1. wurtzite CoO(0001) with 5.7 bridging OH per nm² (a model of cobalt's native oxide), reaction O-H* + Ru(EtCp)2 → O-Ru(EtCp)* + EtCpH (Ru(EtCp)2 = bis(ethylcyclopentadienyl)ruthenium) at a full inhibitor layer of (dimethylamino)trimethylsilane (bound by SiMe3(NMe2) + H* → SiC3H9* + C2H7N; 2.8 per nm²), 1.40 nm² cell, gas at 10 Pa: transition-state theory on r2SCAN+rVV10 (remark: not checked against measurements; from a constrained structure, not a true saddle; the final products' energy is unknown; with estimated vibrations) log10 of the net rate per site in s⁻¹, ignoring competing reactions (150 °C) -60.2, log10 of the net rate per site in s⁻¹, ignoring competing reactions (250 °C) -48.9, log10 of the net rate per site in s⁻¹, ignoring competing reactions (350 °C) -41.2